Simulation summary

hexagonal NaSiP (P6_3mc)
functional: HSE06
calculated direct gap Eg^dir: 2.09 eV

tetragonal Na2HgF4 (I4_1/amd)
functional: HSE06
calculated direct gap Eg^dir: 4.59 eV